{"formula": "Y₃GaTe₆", "sg": "Cmc2₁, orthorhombic", "xc": "r²SCAN+rVV10", "first-neighbor distance r(Ga–Te) [Å]": 2.61, "first-neighbor distance r(Y–Te) [Å]": 3.02}
{"formula": "LaNiCuAl5", "sg": "Imm2", "xc": "DFT-r2SCAN", "first-neighbor distance r(Ni–Al) [Å]": 2.28, "first-neighbor distance r(Cu–Al) [Å]": 2.35, "first-neighbor distance r(La–Cu) [Å]": 3.21}
{"formula": "Ba₂Mg₃Zn₆", "sg": "Cmmm, orthorhombic", "xc": "DFT-r2SCAN", "smallest zinc–zinc separation d_min [Å]": 2.44, "first-neighbor distance r(Mg–Zn) [Å]": 2.83, "first-neighbor distance r(Ba–Zn) [Å]": 3.53}
{"formula": "Rb2CuAuH6", "sg": "I4/mmm", "xc": "DFT-r2SCAN", "first-neighbor distance r(Cu–H) [Å]": 1.54, "first-neighbor distance r(Au–H) [Å]": 1.66, "first-neighbor distance r(Rb–H) [Å]": 2.97}
{"formula": "CuAlTiS₄", "sg": "Imma, orthorhombic", "xc": "DFT-r2SCAN", "first-neighbor distance r(Cu–S) [Å]": 2.26, "first-neighbor distance r(Al–S) [Å]": 2.40, "first-neighbor distance r(Ti–S) [Å]": 2.43}
{"formula": "Sn₃Sb", "sg": "C222, orthorhombic", "xc": "r²SCAN+rVV10", "smallest tin–tin separation d_min [Å]": 3.04, "first-neighbor distance r(Sn–Sb) [Å]": 3.07}
{"formula": "V₂CuSn", "sg": "P4/mmm, tetragonal", "xc": "DFT-r2SCAN", "first-neighbor distance r(Cu–Sn) [Å]": 2.70, "smallest vanadium–vanadium separation d_min [Å]": 2.70}
{"formula": "Ca6Zn2N", "sg": "Fm-3m", "xc": "DFT-r2SCAN", "first-neighbor distance r(Ca–N) [Å]": 2.37, "first-neighbor distance r(Ca–Zn) [Å]": 3.51}
{"formula": "Ti9C2N4", "sg": "P-3c1", "xc": "DFT-r2SCAN", "first-neighbor distance r(Ti–N) [Å]": 2.08, "first-neighbor distance r(Ti–C) [Å]": 2.09}
{"formula": "Mn₃C", "sg": "P6₃22, hexagonal", "xc": "DFT-r2SCAN", "first-neighbor distance r(Mn–C) [Å]": 2.00}
{"formula": "P", "sg": "P2/m", "xc": "r²SCAN+rVV10", "smallest phosphorus–phosphorus separation d_min [Å]": 2.21}
{"formula": "SrCd₂Cl₆", "sg": "P3̄1m, trigonal", "xc": "r²SCAN+rVV10", "first-neighbor distance r(Cd–Cl) [Å]": 2.62, "first-neighbor distance r(Sr–Cl) [Å]": 2.90}
{"formula": "Ti₃V₂P₃", "sg": "P6₃/mcm, hexagonal", "xc": "DFT-r2SCAN", "first-neighbor distance r(Ti–P) [Å]": 2.44, "smallest vanadium–vanadium separation d_min [Å]": 2.46}
{"formula": "Ba2InZrTe5", "sg": "Cmc21", "xc": "r²SCAN+rVV10", "first-neighbor distance r(In–Te) [Å]": 2.73, "first-neighbor distance r(Zr–Te) [Å]": 2.85, "first-neighbor distance r(Ba–Te) [Å]": 3.45}
{"formula": "Ta8NbMo2", "sg": "C2/m", "xc": "DFT-r2SCAN", "first-neighbor distance r(Ta–Mo) [Å]": 2.73, "first-neighbor distance r(Ta–Nb) [Å]": 2.76}
{"formula": "Mg₂IrIn", "sg": "P6₃/mmc, hexagonal", "xc": "DFT-r2SCAN", "first-neighbor distance r(Ir–In) [Å]": 2.67, "first-neighbor distance r(Mg–Ir) [Å]": 2.72}
{"formula": "CsK₂ZrBr₈", "sg": "P2/m, monoclinic", "xc": "r²SCAN+rVV10", "first-neighbor distance r(Zr–Br) [Å]": 2.62, "smallest bromine–bromine separation d_min [Å]": 3.01, "first-neighbor distance r(K–Br) [Å]": 3.16, "first-neighbor distance r(Cs–Br) [Å]": 3.69}
{"formula": "C₁₄H₁₂ClNO₂S", "sg": "P1̄, triclinic", "xc": "r²SCAN+rVV10", "first-neighbor distance r(C–S) [Å]": 1.77}
{"formula": "NaCrPo₂", "sg": "P3̄m1, trigonal", "xc": "r²SCAN+rVV10", "first-neighbor distance r(Cr–Po) [Å]": 2.86, "first-neighbor distance r(Na–Po) [Å]": 3.27}
{"formula": "YMgPt", "sg": "P6̄2m, hexagonal", "xc": "DFT-r2SCAN", "first-neighbor distance r(Mg–Pt) [Å]": 2.72, "first-neighbor distance r(Y–Pt) [Å]": 3.01}
{"formula": "YSc₄Pd₅", "sg": "P4/mmm, tetragonal", "xc": "DFT-r2SCAN", "first-neighbor distance r(Sc–Pd) [Å]": 2.80, "first-neighbor distance r(Y–Pd) [Å]": 3.07}
{"formula": "AgHgBr6", "sg": "P-1", "xc": "r²SCAN+rVV10", "first-neighbor distance r(Hg–Br) [Å]": 2.43, "smallest bromine–bromine separation d_min [Å]": 2.49, "first-neighbor distance r(Ag–Br) [Å]": 2.50}
{"formula": "Sc₂CoNi₃Si₄", "sg": "P4̄m2, tetragonal", "xc": "DFT-r2SCAN", "first-neighbor distance r(Ni–Si) [Å]": 2.23, "first-neighbor distance r(Co–Si) [Å]": 2.27, "first-neighbor distance r(Sc–Si) [Å]": 2.89}
{"formula": "Y₆Al₃O", "sg": "Cmc2₁, orthorhombic", "xc": "DFT-r2SCAN", "first-neighbor distance r(Y–O) [Å]": 2.17, "smallest aluminum–aluminum separation d_min [Å]": 2.66, "first-neighbor distance r(Y–Al) [Å]": 3.09}
{"formula": "DyRh₂Ge₂", "sg": "I4/mmm, tetragonal", "xc": "DFT-r2SCAN", "first-neighbor distance r(Rh–Ge) [Å]": 2.44, "first-neighbor distance r(Dy–Ge) [Å]": 3.16}
{"formula": "Hf2Pt9Sn", "sg": "P4/mmm", "xc": "DFT-r2SCAN", "first-neighbor distance r(Hf–Pt) [Å]": 2.80, "smallest platinum–platinum separation d_min [Å]": 2.81, "first-neighbor distance r(Pt–Sn) [Å]": 2.84}
{"formula": "Cs4UGe8O20", "sg": "P21/c", "xc": "r²SCAN+U", "first-neighbor distance r(Ge–O) [Å]": 1.72, "first-neighbor distance r(U–O) [Å]": 2.20, "first-neighbor distance r(Cs–O) [Å]": 3.03}
{"formula": "Ag2BiGeSe4", "sg": "Pmn21", "xc": "r²SCAN+rVV10", "first-neighbor distance r(Ge–Se) [Å]": 2.38, "first-neighbor distance r(Ag–Se) [Å]": 2.60, "first-neighbor distance r(Bi–Se) [Å]": 2.77}
{"formula": "RbHoGeS₃", "sg": "P2₁/m, monoclinic", "xc": "r²SCAN+rVV10", "first-neighbor distance r(Ge–S) [Å]": 2.31, "first-neighbor distance r(Ho–S) [Å]": 2.68, "first-neighbor distance r(Rb–S) [Å]": 3.31}
{"formula": "Nb₂Co₂Ir", "sg": "P4/mbm, tetragonal", "xc": "DFT-r2SCAN", "smallest cobalt–cobalt separation d_min [Å]": 2.28, "first-neighbor distance r(Nb–Co) [Å]": 2.44, "first-neighbor distance r(Co–Ir) [Å]": 2.70}
{"formula": "BaUO₂(PO₄)F", "sg": "P2₁/c, monoclinic", "xc": "DFT-r2SCAN", "first-neighbor distance r(P–O) [Å]": 1.51, "first-neighbor distance r(U–O) [Å]": 1.79, "first-neighbor distance r(U–F) [Å]": 2.39, "first-neighbor distance r(Ba–O) [Å]": 2.67}
{"formula": "Ti₅MoRh₄", "sg": "P4/mmm, tetragonal", "xc": "DFT-r2SCAN", "first-neighbor distance r(Ti–Rh) [Å]": 2.64, "first-neighbor distance r(Ti–Mo) [Å]": 2.67}